Crystal; Symmetry; System; Method; Remark; Result; experimental value
Ta3HfSi4; Pmmm; -; DFT-PBEsol; -; volume per atom 16 Å³ per atom; -
wurtzite ZnSe; P63mc; -1.5% biaxial strain in the (0001) plane; DFT (LDA); -; computed smallest valence-to-conduction band gap at the same k-point 1.129 eV; unstrained ZnSe (wurtzite, P63mc): band gap 2.8 eV
ordered Mg0.5Hg0.5I2; P-4m2; +0.75% biaxial strain in the (001) plane; PBE+D3(BJ); -; lowest q = 0 optical phonon frequency ν_opt (minus sign if imaginary) 16.42 1/cm; -
Ni3PdSi4; Pm; -1% uniaxial strain along [100]; GFN1-xTB (tight binding); doubtful: it relaxed to a cell whose proportions differ from the given one's by over 8%; volume per atom 14 Å³ per atom; -